Within RPBE, C at the asymmetric 52.2° grain boundary (3 -4 0)/(2 -11 10) (Σ75) in bcc Mo (lowest arrangement found, 5.37 solute atoms per nm²) (remark: not checked against measurements) is found to have a mean solute segregation energy relative to the most stable bulk Mo site (negative for binding) of -1.85 eV.